Computed values

At the LAK on r2SCAN geometries level, an O atom (bonded to 2 In and 1 Ga; 2.90 Å from the defect) at interstitial H (charge -1; as H on metal; nearest metals Ga at 1.5 Å, Ga at 2.5 Å, Zn at 2.8 Å, Ga at 3.3 Å and Ga at 3.4 Å) in low-density a-InGaZnO<sub>4</sub> (ρ = 5.53 g/cm³) (remark: such values missed their lab check; a learned potential made the glass; usually not the lowest form at this charge; includes a lasting rearrangement of the glass) shows a ¹⁷O quadrupole coupling C_Q (eQV_zz/h) of 3.96 MHz.